DFT results

Compound, Space group, Case, Theory, Result
α-Al2O3, -, "aluminum vacancy defect, charge -1, spin 1, about C1 symmetry, nucleus: Al with 6 O at 1.84 to 1.99 Å, 1.87 Å from the atom with the most spin, mean of 2 alike", hybrid DFT (HSE06), ²⁷Al C_Q -2.12 MHz; asymmetry parameter η 0.42; ∫(ρ↑ − ρ↓) dV over the atom's Voronoi cell -0.004 electrons; l = 0 projected spin population in the atom's PAW sphere -0.002 electrons; p-projected spin magnetization within the atom's PAW sphere -0.004 electrons
wurtzite AlN, P63mc, "N on Al's site, charge +1, spin 1/2, about Cs symmetry, nucleus: Al with 4 N at 1.86 to 1.98 Å, 2.85 Å from the atom with the most spin, mean of 2 alike", DD-PBE0 on HSE06 geometries, ²⁷Al C_Q 7.96 MHz; ∫(ρ↑ − ρ↓) dV over the atom's Voronoi cell 0.007 electrons